Task: estimate the DFT (r2SCAN) result for monoclinic CuTeF6 (C2/c).
Answer: convex hull distance ΔE_hull 123 meV atom⁻¹, cohesion energy 3.39 eV atom⁻¹, theoretical density 4.53 g/cm³ and formation energy E_f calculated with spin–orbit coupling (SOC) -1.948 eV atom⁻¹